First-principles data

According to r²SCAN+rVV10 with HSE06 band edges, rhombohedral AlF3(11-20)/cubic SrF2(110), coincidence cell 2 has a valence-band edge of the film above that of the substrate of -2.95 eV and a conduction-band edge of the film above that of the substrate of -1.27 eV.
At the r²SCAN+rVV10 with HSE06 band edges level, rhombohedral KYS2(10-14)/hexagonal WSe2(0001) shows a valence-band edge of the film above that of the substrate of -0.419 eV and a conduction-band edge of the film above that of the substrate of 1.42 eV.
At the r²SCAN+rVV10 with HSE06 band edges level, tetragonal SrZnF4(101)/cubic Ge(111), coincidence cell 3 shows a valence-band edge of the film above that of the substrate of -4.65 eV and a conduction-band edge of the film above that of the substrate of 2.34 eV.
According to r²SCAN+rVV10 with HSE06 band edges, R-3m KTbS2(10-14) on P4mm BaTiO3(210) (remark: 4f levels left out) has a valence-band edge of the film above that of the substrate of 0.922 eV and a conduction-band edge of the film above that of the substrate of 0.778 eV.
At the r²SCAN+rVV10 with HSE06 band edges level, tetragonal CuGaTe2(110)/orthorhombic AgCuS(010) shows a valence-band edge of the film above that of the substrate of 0.340 eV and a conduction-band edge of the film above that of the substrate of 0.411 eV.
According to r²SCAN+rVV10 with HSE06 band edges, cubic BeTe(111)B/InSe(0001) (P63/mmc) has a valence-band edge of the film above that of the substrate of 1.06 eV and a conduction-band edge of the film above that of the substrate of 2.32 eV.
According to r²SCAN+rVV10 with HSE06 band edges, tetragonal InGaAs2(112) [zincblende (110)]/cubic ZnGa2O4(110) has a valence-band edge of the film above that of the substrate of 3.13 eV and a conduction-band edge of the film above that of the substrate of -0.725 eV.
At the r²SCAN+rVV10 with HSE06 band edges level, cubic Rb2O(111)/hexagonal MoS2(0001) shows a valence-band edge of the film above that of the substrate of 0.432 eV and a conduction-band edge of the film above that of the substrate of 1.73 eV.
According to r²SCAN+rVV10 with HSE06 band edges, cubic RbMnF3(111)/hexagonal MoTe2(0001) has a valence-band edge of the film above that of the substrate of -1.78 eV and a conduction-band edge of the film above that of the substrate of 2.50 eV.
At the r²SCAN+rVV10 with HSE06 band edges level, tetragonal BaTe3(100)/trigonal Sm2O2S(0001) (remark: 4f levels left out) shows a valence-band edge of the film above that of the substrate of 0.487 eV and a conduction-band edge of the film above that of the substrate of -2.06 eV.
At the r²SCAN+rVV10 with HSE06 band edges level, tetragonal PbF4(001)/cubic InP(100) shows a valence-band edge of the film above that of the substrate of -4.07 eV and a conduction-band edge of the film above that of the substrate of -1.70 eV.
According to r²SCAN+rVV10 with HSE06 band edges, cubic ZrO2(110)/cubic CdS(110) has a valence-band edge of the film above that of the substrate of -1.33 eV and a conduction-band edge of the film above that of the substrate of 1.56 eV.